DFT results

## C10H6Cl2N2S2 in P-1, at 3 GPa
HSE06+D3(BJ) results
electron effective mass: 0.74 m_e